Computed values

Q: What does binary-encounter-Bethe (BEB) theory on Hartree-Fock orbitals with an ωB97M-V threshold give for gaseous ReBr2 (name: rhenium dibromide) (remark: not checked against measurements; Hartree-Fock's electronic state may differ from DFT's)?
A: The ionization rate constant K_iz for Maxwellian electrons at T_e = 2 eV is 4.6e-16 m³/s, the ionization rate constant K_iz for Maxwellian electrons at T_e = 3 eV is 3.6e-15 m³/s, the ionization rate constant K_iz for Maxwellian electrons at T_e = 5 eV is 2.2e-14 m³/s and the ionization rate constant K_iz for Maxwellian electrons at T_e = 10 eV is 1e-13 m³/s.

Q: What does binary-encounter-Bethe (BEB) theory on Hartree-Fock orbitals with an ωB97M-V threshold give for gaseous RuF4 (name: ruthenium tetrafluoride) (remark: not checked against measurements; Hartree-Fock's electronic state may differ from DFT's)?
A: The ionization rate constant K_iz for Maxwellian electrons at T_e = 2 eV is 2.3e-17 m³/s, the ionization rate constant K_iz for Maxwellian electrons at T_e = 3 eV is 3.3e-16 m³/s, the ionization rate constant K_iz for Maxwellian electrons at T_e = 5 eV is 3.6e-15 m³/s and the ionization rate constant K_iz for Maxwellian electrons at T_e = 10 eV is 2.9e-14 m³/s.

Task: estimate the binary-encounter-Bethe (BEB) theory on Hartree-Fock orbitals with an ωB97M-V threshold result for gaseous TeH(tBu) (name: (tert-butyl)hydridotellurium) (remark: not checked against measurements).
Answer: ionization rate constant K_iz for Maxwellian electrons at T_e = 2 eV 9e-16 m³/s, ionization rate constant K_iz for Maxwellian electrons at T_e = 3 eV 5.4e-15 m³/s, ionization rate constant K_iz for Maxwellian electrons at T_e = 5 eV 2.8e-14 m³/s and ionization rate constant K_iz for Maxwellian electrons at T_e = 10 eV 1.3e-13 m³/s

Task: estimate the binary-encounter-Bethe (BEB) theory on Hartree-Fock orbitals with an ωB97M-V threshold result for gaseous SiCl2(OiPr) (name: dichloro(isopropoxo)silicon) (remark: not checked against measurements).
Answer: ionization rate constant K_iz for Maxwellian electrons at T_e = 2 eV 3.4e-16 m³/s, ionization rate constant K_iz for Maxwellian electrons at T_e = 3 eV 2.8e-15 m³/s, ionization rate constant K_iz for Maxwellian electrons at T_e = 5 eV 2e-14 m³/s and ionization rate constant K_iz for Maxwellian electrons at T_e = 10 eV 1.1e-13 m³/s

Q: What does binary-encounter-Bethe (BEB) theory on Hartree-Fock orbitals with an ωB97M-V threshold give for gaseous La(CF3)2 (name: bis(trifluoromethyl)lanthanum) (remark: not checked against measurements; Hartree-Fock's electronic state may differ from DFT's)?
A: The ionization rate constant K_iz for Maxwellian electrons at T_e = 2 eV is 1.6e-15 m³/s, the ionization rate constant K_iz for Maxwellian electrons at T_e = 3 eV is 5.9e-15 m³/s, the ionization rate constant K_iz for Maxwellian electrons at T_e = 5 eV is 2.2e-14 m³/s and the ionization rate constant K_iz for Maxwellian electrons at T_e = 10 eV is 8.5e-14 m³/s.

Task: estimate the binary-encounter-Bethe (BEB) theory on Hartree-Fock orbitals with an ωB97M-V threshold result for gaseous HfEtCl2 (name: dichloro(ethyl)hafnium) (remark: not checked against measurements; Hartree-Fock's electronic state may differ from DFT's).
Answer: ionization rate constant K_iz for Maxwellian electrons at T_e = 2 eV 5.6e-16 m³/s, ionization rate constant K_iz for Maxwellian electrons at T_e = 3 eV 3.8e-15 m³/s, ionization rate constant K_iz for Maxwellian electrons at T_e = 5 eV 2.3e-14 m³/s and ionization rate constant K_iz for Maxwellian electrons at T_e = 10 eV 1.2e-13 m³/s

Task: estimate the binary-encounter-Bethe (BEB) theory on Hartree-Fock orbitals with an ωB97M-V threshold result for gaseous Ta(NtBu)(NEtMe)2 (name: (tert-butylimido)bis(ethylmethylamido)tantalum) (remark: not checked against measurements; Hartree-Fock's electronic state may differ from DFT's).
Answer: ionization rate constant K_iz for Maxwellian electrons at T_e = 2 eV 1.6e-15 m³/s, ionization rate constant K_iz for Maxwellian electrons at T_e = 3 eV 9.4e-15 m³/s, ionization rate constant K_iz for Maxwellian electrons at T_e = 5 eV 5.3e-14 m³/s and ionization rate constant K_iz for Maxwellian electrons at T_e = 10 eV 2.6e-13 m³/s

Q: What does binary-encounter-Bethe (BEB) theory on Hartree-Fock orbitals with an ωB97M-V threshold give for gaseous ReBr3 (name: rhenium tribromide) (remark: not checked against measurements; Hartree-Fock's electronic state may differ from DFT's)?
A: The ionization rate constant K_iz for Maxwellian electrons at T_e = 2 eV is 4.5e-16 m³/s, the ionization rate constant K_iz for Maxwellian electrons at T_e = 3 eV is 3.8e-15 m³/s, the ionization rate constant K_iz for Maxwellian electrons at T_e = 5 eV is 2.5e-14 m³/s and the ionization rate constant K_iz for Maxwellian electrons at T_e = 10 eV is 1.2e-13 m³/s.

Q: What does binary-encounter-Bethe (BEB) theory on Hartree-Fock orbitals with an ωB97M-V threshold give for gaseous Ge(SH)3 (name: tris(sulfanyl)germanium) (remark: not checked against measurements)?
A: The ionization rate constant K_iz for Maxwellian electrons at T_e = 2 eV is 6.8e-16 m³/s, the ionization rate constant K_iz for Maxwellian electrons at T_e = 3 eV is 4.7e-15 m³/s, the ionization rate constant K_iz for Maxwellian electrons at T_e = 5 eV is 2.7e-14 m³/s and the ionization rate constant K_iz for Maxwellian electrons at T_e = 10 eV is 1.2e-13 m³/s.

Task: estimate the binary-encounter-Bethe (BEB) theory on Hartree-Fock orbitals with an ωB97M-V threshold result for gaseous HfH(NMe2)2 (name: bis(dimethylamido)hydridohafnium) (remark: not checked against measurements; Hartree-Fock's electronic state may differ from DFT's).
Answer: ionization rate constant K_iz for Maxwellian electrons at T_e = 2 eV 1.7e-15 m³/s, ionization rate constant K_iz for Maxwellian electrons at T_e = 3 eV 8.1e-15 m³/s, ionization rate constant K_iz for Maxwellian electrons at T_e = 5 eV 3.7e-14 m³/s and ionization rate constant K_iz for Maxwellian electrons at T_e = 10 eV 1.6e-13 m³/s

Q: What does binary-encounter-Bethe (BEB) theory on Hartree-Fock orbitals with an ωB97M-V threshold give for gaseous BH2(CO) (name: carbonyldihydridoboron) (remark: not checked against measurements)?
A: The ionization rate constant K_iz for Maxwellian electrons at T_e = 2 eV is 1.3e-16 m³/s, the ionization rate constant K_iz for Maxwellian electrons at T_e = 3 eV is 9.2e-16 m³/s, the ionization rate constant K_iz for Maxwellian electrons at T_e = 5 eV is 5.8e-15 m³/s and the ionization rate constant K_iz for Maxwellian electrons at T_e = 10 eV is 3.2e-14 m³/s.

Task: estimate the binary-encounter-Bethe (BEB) theory on Hartree-Fock orbitals with an ωB97M-V threshold result for gaseous TaBr4 (name: tantalum tetrabromide) (remark: not checked against measurements; Hartree-Fock's electronic state may differ from DFT's).
Answer: ionization rate constant K_iz for Maxwellian electrons at T_e = 2 eV 6.3e-16 m³/s, ionization rate constant K_iz for Maxwellian electrons at T_e = 3 eV 4.7e-15 m³/s, ionization rate constant K_iz for Maxwellian electrons at T_e = 5 eV 3e-14 m³/s and ionization rate constant K_iz for Maxwellian electrons at T_e = 10 eV 1.5e-13 m³/s

Task: estimate the binary-encounter-Bethe (BEB) theory on Hartree-Fock orbitals with an ωB97M-V threshold result for gaseous Zn(OEt)2 (name: diethoxozinc) (remark: not checked against measurements).
Answer: ionization rate constant K_iz for Maxwellian electrons at T_e = 2 eV 2.4e-16 m³/s, ionization rate constant K_iz for Maxwellian electrons at T_e = 3 eV 2.2e-15 m³/s, ionization rate constant K_iz for Maxwellian electrons at T_e = 5 eV 1.6e-14 m³/s and ionization rate constant K_iz for Maxwellian electrons at T_e = 10 eV 9.3e-14 m³/s

Q: What does binary-encounter-Bethe (BEB) theory on Hartree-Fock orbitals with an ωB97M-V threshold give for gaseous BCl(NH2)2 (name: diaminochloroborane) (remark: not checked against measurements)?
A: The ionization rate constant K_iz for Maxwellian electrons at T_e = 2 eV is 2.1e-16 m³/s, the ionization rate constant K_iz for Maxwellian electrons at T_e = 3 eV is 1.8e-15 m³/s, the ionization rate constant K_iz for Maxwellian electrons at T_e = 5 eV is 1.2e-14 m³/s and the ionization rate constant K_iz for Maxwellian electrons at T_e = 10 eV is 6.5e-14 m³/s.

Task: estimate the binary-encounter-Bethe (BEB) theory on Hartree-Fock orbitals with an ωB97M-V threshold result for gaseous LaCl2(NHMe) (name: dichloro(methylamido)lanthanum) (remark: not checked against measurements; Hartree-Fock's electronic state may differ from DFT's).
Answer: ionization rate constant K_iz for Maxwellian electrons at T_e = 2 eV 4.8e-16 m³/s, ionization rate constant K_iz for Maxwellian electrons at T_e = 3 eV 3.9e-15 m³/s, ionization rate constant K_iz for Maxwellian electrons at T_e = 5 eV 2.4e-14 m³/s and ionization rate constant K_iz for Maxwellian electrons at T_e = 10 eV 1.2e-13 m³/s

Task: estimate the binary-encounter-Bethe (BEB) theory on Hartree-Fock orbitals with an ωB97M-V threshold result for gaseous AlOF2 (name: difluorooxoaluminium) (remark: not checked against measurements).
Answer: ionization rate constant K_iz for Maxwellian electrons at T_e = 2 eV 1.2e-17 m³/s, ionization rate constant K_iz for Maxwellian electrons at T_e = 3 eV 2.1e-16 m³/s, ionization rate constant K_iz for Maxwellian electrons at T_e = 5 eV 2.5e-15 m³/s and ionization rate constant K_iz for Maxwellian electrons at T_e = 10 eV 2.1e-14 m³/s

Q: What does binary-encounter-Bethe (BEB) theory on Hartree-Fock orbitals with an ωB97M-V threshold give for gaseous AgCl(PH3) (name: chloro(phosphine)silver) (remark: not checked against measurements; Hartree-Fock's electronic state may differ from DFT's)?
A: The ionization rate constant K_iz for Maxwellian electrons at T_e = 2 eV is 5.2e-16 m³/s, the ionization rate constant K_iz for Maxwellian electrons at T_e = 3 eV is 3.7e-15 m³/s, the ionization rate constant K_iz for Maxwellian electrons at T_e = 5 eV is 2.1e-14 m³/s and the ionization rate constant K_iz for Maxwellian electrons at T_e = 10 eV is 9.8e-14 m³/s.

Task: estimate the binary-encounter-Bethe (BEB) theory on Hartree-Fock orbitals with an ωB97M-V threshold result for gaseous PI3 (name: phosphorus triiodide) (remark: not checked against measurements).
Answer: ionization rate constant K_iz for Maxwellian electrons at T_e = 2 eV 1e-15 m³/s, ionization rate constant K_iz for Maxwellian electrons at T_e = 3 eV 7.1e-15 m³/s, ionization rate constant K_iz for Maxwellian electrons at T_e = 5 eV 3.9e-14 m³/s and ionization rate constant K_iz for Maxwellian electrons at T_e = 10 eV 1.7e-13 m³/s

Task: estimate the binary-encounter-Bethe (BEB) theory on Hartree-Fock orbitals with an ωB97M-V threshold result for gaseous Ti(NH2) (name: amidotitanium) (remark: not checked against measurements; Hartree-Fock's electronic state may differ from DFT's).
Answer: ionization rate constant K_iz for Maxwellian electrons at T_e = 2 eV 1.7e-15 m³/s, ionization rate constant K_iz for Maxwellian electrons at T_e = 3 eV 6.8e-15 m³/s, ionization rate constant K_iz for Maxwellian electrons at T_e = 5 eV 2.4e-14 m³/s and ionization rate constant K_iz for Maxwellian electrons at T_e = 10 eV 7.9e-14 m³/s

Q: What does binary-encounter-Bethe (BEB) theory on Hartree-Fock orbitals with an ωB97M-V threshold give for gaseous MoF5Cl (name: chloropentafluoromolybdenum) (remark: not checked against measurements; Hartree-Fock's electronic state may differ from DFT's)?
A: The ionization rate constant K_iz for Maxwellian electrons at T_e = 2 eV is 4.4e-17 m³/s, the ionization rate constant K_iz for Maxwellian electrons at T_e = 3 eV is 5.7e-16 m³/s, the ionization rate constant K_iz for Maxwellian electrons at T_e = 5 eV is 5.7e-15 m³/s and the ionization rate constant K_iz for Maxwellian electrons at T_e = 10 eV is 4.3e-14 m³/s.

Q: What does binary-encounter-Bethe (BEB) theory on Hartree-Fock orbitals with an ωB97M-V threshold give for gaseous NbBr5 (name: niobium pentabromide) (remark: not checked against measurements; Hartree-Fock's electronic state may differ from DFT's)?
A: The ionization rate constant K_iz for Maxwellian electrons at T_e = 2 eV is 6e-16 m³/s, the ionization rate constant K_iz for Maxwellian electrons at T_e = 3 eV is 5.3e-15 m³/s, the ionization rate constant K_iz for Maxwellian electrons at T_e = 5 eV is 3.5e-14 m³/s and the ionization rate constant K_iz for Maxwellian electrons at T_e = 10 eV is 1.8e-13 m³/s.

Task: estimate the binary-encounter-Bethe (BEB) theory on Hartree-Fock orbitals with an ωB97M-V threshold result for gaseous ScI2 (name: scandium diiodide) (remark: not checked against measurements; its ionization threshold is unsure; Hartree-Fock's electronic state may differ from DFT's; may be too high, from the shift of the highest orbital).
Answer: ionization rate constant K_iz for Maxwellian electrons at T_e = 2 eV 2.5e-15 m³/s, ionization rate constant K_iz for Maxwellian electrons at T_e = 3 eV 1.3e-14 m³/s, ionization rate constant K_iz for Maxwellian electrons at T_e = 5 eV 5.5e-14 m³/s and ionization rate constant K_iz for Maxwellian electrons at T_e = 10 eV 1.9e-13 m³/s

Task: estimate the binary-encounter-Bethe (BEB) theory on Hartree-Fock orbitals with an ωB97M-V threshold result for gaseous Ru(dmpd)2 (name: bis(2,4-dimethylpentadienyl)ruthenium) (remark: not checked against measurements; Hartree-Fock's electronic state may differ from DFT's).
Answer: ionization rate constant K_iz for Maxwellian electrons at T_e = 2 eV 1.8e-15 m³/s, ionization rate constant K_iz for Maxwellian electrons at T_e = 3 eV 1.1e-14 m³/s, ionization rate constant K_iz for Maxwellian electrons at T_e = 5 eV 5.9e-14 m³/s and ionization rate constant K_iz for Maxwellian electrons at T_e = 10 eV 2.8e-13 m³/s

Q: What does binary-encounter-Bethe (BEB) theory on Hartree-Fock orbitals with an ωB97M-V threshold give for gaseous IrHF (name: fluorohydridoiridium) (remark: not checked against measurements; Hartree-Fock's electronic state may differ from DFT's; a ground state's spin is unsure)?
A: The ionization rate constant K_iz for Maxwellian electrons at T_e = 2 eV is 2.2e-16 m³/s, the ionization rate constant K_iz for Maxwellian electrons at T_e = 3 eV is 1.7e-15 m³/s, the ionization rate constant K_iz for Maxwellian electrons at T_e = 5 eV is 1.1e-14 m³/s and the ionization rate constant K_iz for Maxwellian electrons at T_e = 10 eV is 5.3e-14 m³/s.